With r2SCAN+rVV10 with HSE06 band edges, we obtain for the trigonal CaI2(0001)/tetragonal CuGaS2(110) interface a barrier height for holes going from CaI2 to CuGaS2 of -0.907 eV and a barrier height for electrons going from CuGaS2 to CaI2 of 1.19 eV.
With r2SCAN+rVV10 with HSE06 band edges, we obtain for the fluorite CaF2(110)/perovskite YScO3(100) interface a barrier height for holes going from CaF2 to YScO3 of -3.09 eV and a barrier height for electrons going from YScO3 to CaF2 of 0.0953 eV.
With r2SCAN+rVV10 with HSE06 band edges, we obtain for the hexagonal WSe2(0001)/cubic InP(111)B interface, fit 2 a barrier height for holes going from WSe2 to InP of -0.310 eV and a barrier height for electrons going from InP to WSe2 of -0.277 eV.
With r2SCAN+rVV10 with HSE06 band edges, we obtain for the cubic BeS(110)/half-Heusler LiZnN(110) interface, fit 2 a barrier height for holes going from BeS to LiZnN of -0.459 eV and a barrier height for electrons going from LiZnN to BeS of 1.72 eV.
With r2SCAN+rVV10 with HSE06 band edges, we obtain for the cubic SiGe(110)/cubic Ar(100) interface a barrier height for holes going from SiGe to Ar of 5.97 eV and a barrier height for electrons going from Ar to SiGe of -3.43 eV.
Calculations on the orthorhombic Sr2Si(001)/orthorhombic Sr2Sn(001) interface with r2SCAN+rVV10 with HSE06 band edges yield a barrier height for holes going from Sr2Si to Sr2Sn of -0.436 eV and a barrier height for electrons going from Sr2Sn to Sr2Si of -0.172 eV.
With r2SCAN+rVV10 with HSE06 band edges, we obtain for the zircon-type YVO4(100)/orthorhombic Ba2ZnAs2(010) interface a barrier height for holes going from YVO4 to Ba2ZnAs2 of -3.92 eV and a barrier height for electrons going from Ba2ZnAs2 to YVO4 of -0.585 eV.
Calculations on the monoclinic In2Ge2O7(110)/rhombohedral NaYS2(0001) interface with r2SCAN+rVV10 with HSE06 band edges yield a barrier height for holes going from In2Ge2O7 to NaYS2 of -3.04 eV and a barrier height for electrons going from NaYS2 to In2Ge2O7 of -2.35 eV.